Calculated properties

At the r²SCAN level, YPaO<sub>4</sub> (space group I4<sub>1</sub>/amd) shows a volume of 12.9 Å³ per atom.
At the r²SCAN+rVV10 level, Sr<sub>3</sub>Ni<sub>2</sub>Cu<sub>4</sub>P<sub>6</sub> (space group Immm) shows a volume of 16.5 Å³ per atom.